## step from cyclo[C(C(CH2)(CH3))CHCHC(CH3)CHCH]* and O* (initial state) to cyclo[C(C(CH2)2)CHCHC(CH3)CHCH]* and OH* (final state) on the Ru(10-15) facet
harmonic transition-state theory on r2SCAN+rVV10//rev-vdW-DF2 results
remark: the same calculation in rev-vdW-DF2 missed its lab check on barriers
log10(k_f/s⁻¹) at 200 °C, per site at unit coverages: -2.4
log10(k_f/s⁻¹) at 300 °C, per site at unit coverages: 0.3
log10(k_f/s⁻¹) at 400 °C, per site at unit coverages: 2.1
log10(k_rev/s⁻¹) at 300 °C, per site at unit coverages: -1.0

## SiH2Cl* → SiHCl* + H* on the Si-terminated C54-TiSi2(111) surface
harmonic transition-state theory on RPBE//rev-vdW-DF2 results
log10(k_f/s⁻¹) at 200 °C: 11.5
log10(k_f/s⁻¹) at 300 °C: 11.7
log10(k_f/s⁻¹) at 400 °C: 11.8
log10(k_rev/s⁻¹) at 300 °C, per site at unit coverages: 9.6

## elementary step TaI2(ads) + H(ads) → TaI(ads) + HI(ads) on the Al-terminated (110) surface of Al3Ta
harmonic transition-state theory on rev-vdW-DF2 results
remark: this method missed its lab check on barriers; no saddle, and the path may rise further
log10(k_f/s⁻¹) at 200 °C, per site at unit coverages: -7.8
log10(k_f/s⁻¹) at 300 °C, per site at unit coverages: -4.1
log10(k_f/s⁻¹) at 400 °C, per site at unit coverages: -1.6
log10(k_rev/s⁻¹) at 300 °C, per site at unit coverages: 11.8

## cyclo[CCH(O)CH2CH2CHCHCH2CH2]* + * → cyclo[CCH(O)CH2CH2CCHCH2CH2]* + H* over Ir(111)
harmonic transition-state theory on rev-vdW-DF2 results
remark: this method missed its lab check on barriers
log10(k_f/s⁻¹) at 200 °C: 13.0
log10(k_f/s⁻¹) at 300 °C: 13.1
log10(k_f/s⁻¹) at 400 °C: 13.1
log10(k_rev/s⁻¹) at 300 °C, per site at unit coverages: 7.3

## fragmentation of adsorbed Ru(CO)5 into Ru(CO)4 and CO adspecies on Al-terminated RuAl(100)
harmonic transition-state theory on RPBE//rev-vdW-DF2 results
log10(k_f/s⁻¹) at 200 °C: 13.0
log10(k_f/s⁻¹) at 300 °C: 13.1
log10(k_f/s⁻¹) at 400 °C: 13.1
log10(k_rev/s⁻¹) at 300 °C, per site at unit coverages: 1.5
log10 of the reaction probability per incident gas molecule at 300 °C: -3.2

## surface dissociation step H2(ad) → 2 H(ad) on molybdenum(110) with a pre-existing oxygen coverage of 8.0 atoms per nm², periodic surface cell of 1.12 square nanometres
harmonic transition-state theory on r2SCAN+rVV10//rev-vdW-DF2 results
remark: the same calculation in rev-vdW-DF2 missed its lab check on clean surfaces' barriers; getting through the layer probably has a higher barrier
log10(k_f/s⁻¹) at 200 °C: 12.9
log10(k_f/s⁻¹) at 300 °C: 12.4
log10(k_f/s⁻¹) at 400 °C: 12.1
log10(k_rev/s⁻¹) at 300 °C, per site at unit coverages: 6.3
log10(s_r) at 300 °C, with s_r the reactive sticking coefficient without blocking by the layer: -0.2

## decomposition CH3CHCH* → CH2CHCH* + H* over Si-terminated IrSi(011), indexed with b < a < c
harmonic transition-state theory on RPBE//rev-vdW-DF2 results
log10(k_f/s⁻¹) at 200 °C: 3.8
log10(k_f/s⁻¹) at 300 °C: 5.5
log10(k_f/s⁻¹) at 400 °C: 6.7
log10(k_rev/s⁻¹) at 300 °C, per site at unit coverages: 4.6

## elementary step cyclo[CH2CH2CHCHCH]* → c-C5H6* + H* on Al3Sc(111) (Al/Sc termination)
harmonic transition-state theory on rev-vdW-DF2 results
remark: this method missed its lab check on barriers
log10(k_f/s⁻¹) at 200 °C: 9.9
log10(k_f/s⁻¹) at 300 °C: 10.4
log10(k_f/s⁻¹) at 400 °C: 10.7
log10(k_rev/s⁻¹) at 300 °C, per site at unit coverages: 7.9

## surface reaction CH3NH_ads → CH3_ads + NH_ads on tetragonal WSi2(112), Si termination
harmonic transition-state theory on r2SCAN+rVV10//rev-vdW-DF2 results
remark: the same calculation in rev-vdW-DF2 missed its lab check on barriers; the surface itself rearranges
log10(k_f/s⁻¹) at 200 °C: -13.0
log10(k_f/s⁻¹) at 300 °C: -8.5
log10(k_f/s⁻¹) at 400 °C: -5.4
log10(k_rev/s⁻¹) at 300 °C, per site at unit coverages: -15.9

## CH2NCH2(ads) → CH2NCH(ads) + H(ads) on Si-terminated tetragonal MoSi2(112)
harmonic transition-state theory on optB88-vdW//rev-vdW-DF2 results
remark: the same calculation in rev-vdW-DF2 missed its lab check on barriers
log10(k_f/s⁻¹) at 200 °C: 1.8
log10(k_f/s⁻¹) at 300 °C: 3.8
log10(k_f/s⁻¹) at 400 °C: 5.2
log10(k_rev/s⁻¹) at 300 °C, per site at unit coverages: 5.3

## CH3CCH(a) → CH3CC(a) + H(a) on RhAl(110)-Al/Rh
harmonic transition-state theory on rev-vdW-DF2 results
remark: this method missed its lab check on barriers
log10(k_f/s⁻¹) at 200 °C: 1.1
log10(k_f/s⁻¹) at 300 °C: 3.4
log10(k_f/s⁻¹) at 400 °C: 5.1
log10(k_rev/s⁻¹) at 300 °C, per site at unit coverages: 5.8
log10 of the reaction probability per incident gas molecule at 300 °C: 0.0

## cyclo[C(CHCH2)CHCHCHCH]* → cyclo[C(CCH2)CHCHCHCH]* + H* on CsCl-type RuSi(110) with mixed Ru/Si termination
harmonic transition-state theory on RPBE//rev-vdW-DF2 results
remark: the barrier may be too low, as DFT didn't follow the whole path
log10(k_f/s⁻¹) at 200 °C: -0.8
log10(k_f/s⁻¹) at 300 °C: 1.6
log10(k_f/s⁻¹) at 400 °C: 3.4
log10(k_rev/s⁻¹) at 300 °C, per site at unit coverages: 7.1

## the reaction AlH* → Al* + H* on Rh(111)
harmonic transition-state theory on RPBE//rev-vdW-DF2 results
remark: an earlier saddle may be higher
log10(k_f/s⁻¹) at 200 °C: 10.7
log10(k_f/s⁻¹) at 300 °C: 11.2
log10(k_f/s⁻¹) at 400 °C: 11.5
log10(k_rev/s⁻¹) at 300 °C, per site at unit coverages: 11.4

## SiCl* → Cl* + Si* on Ni(111)
harmonic transition-state theory on optB88-vdW//rev-vdW-DF2 results
remark: the same calculation in rev-vdW-DF2 missed its lab check on barriers
log10(k_f/s⁻¹) at 200 °C: 6.0
log10(k_f/s⁻¹) at 300 °C: 7.1
log10(k_f/s⁻¹) at 400 °C: 8.0
log10(k_rev/s⁻¹) at 300 °C, per site at unit coverages: 7.8

## N atom transfer from adsorbed CCN to the Al-terminated Al3Ti(110) surface, leaving C2*
harmonic transition-state theory on optB88-vdW//rev-vdW-DF2 results
remark: the same calculation in rev-vdW-DF2 missed its lab check on barriers
log10(k_f/s⁻¹) at 200 °C: -1.6
log10(k_f/s⁻¹) at 300 °C: 1.0
log10(k_f/s⁻¹) at 400 °C: 2.8
log10(k_rev/s⁻¹) at 300 °C, per site at unit coverages: 1.1

## fragmentation of adsorbed SiCl2SiCl3 into SiCl3 and SiCl2 adspecies on Si-terminated NbSi2(10-12)
harmonic transition-state theory on optB88-vdW//rev-vdW-DF2 results
remark: the same calculation in rev-vdW-DF2 missed its lab check on barriers; the saddle has no imaginary mode on a rigid slab
log10(k_f/s⁻¹) at 200 °C: 6.8
log10(k_f/s⁻¹) at 300 °C: 7.8
log10(k_f/s⁻¹) at 400 °C: 8.5
log10(k_rev/s⁻¹) at 300 °C, per site at unit coverages: 4.8

## fragmentation of adsorbed Si3H8 into SiH3SiH2 and SiH3 adspecies on Si-terminated TaSi2(10-12)
harmonic transition-state theory on optB88-vdW//rev-vdW-DF2 results
remark: the same calculation in rev-vdW-DF2 missed its lab check on barriers; the barrier may be too low, as DFT didn't follow the whole path; it probably has a faster way to split; an earlier saddle may be higher
log10(k_f/s⁻¹) at 200 °C: 10.8
log10(k_f/s⁻¹) at 300 °C: 11.0
log10(k_f/s⁻¹) at 400 °C: 11.1
log10(k_rev/s⁻¹) at 300 °C, per site at unit coverages: 3.0
log10 of the reaction probability per incident gas molecule at 300 °C: 0.0

## the reaction SiH2CH3* → CH3* + SiH2* on Si-terminated MnP-type RhSi(011) (axes b < a < c)
harmonic transition-state theory on r2SCAN+rVV10//rev-vdW-DF2 results
remark: the same calculation in rev-vdW-DF2 missed its lab check on barriers
log10(k_f/s⁻¹) at 200 °C: 4.5
log10(k_f/s⁻¹) at 300 °C: 6.0
log10(k_f/s⁻¹) at 400 °C: 7.0
log10(k_rev/s⁻¹) at 300 °C, per site at unit coverages: 4.4

## reaction Ir(acac)(CO)2* → Ir(CO)2* + acac* on Al/Ir-terminated IrAl(110), acac: acetylacetonate
harmonic transition-state theory on r2SCAN+rVV10//rev-vdW-DF2 results
remark: the same calculation in rev-vdW-DF2 missed its lab check on barriers; DFT didn't follow the whole path
log10(k_f/s⁻¹) at 200 °C: 0.6
log10(k_f/s⁻¹) at 300 °C: 2.5
log10(k_f/s⁻¹) at 400 °C: 3.8
log10(k_rev/s⁻¹) at 300 °C, per site at unit coverages: -2.1
log10 of the reaction probability per incident gas molecule at 300 °C: 0.0

## the reaction CH2C(C)CH2* → CH2CCH2* + C* on Mo/N-terminated β-Mo2N(001)
harmonic transition-state theory on r2SCAN+rVV10//rev-vdW-DF2 results
remark: the same calculation in rev-vdW-DF2 missed its lab check on barriers
log10(k_f/s⁻¹) at 200 °C: -7.5
log10(k_f/s⁻¹) at 300 °C: -3.8
log10(k_f/s⁻¹) at 400 °C: -1.2
log10(k_rev/s⁻¹) at 300 °C, per site at unit coverages: -7.4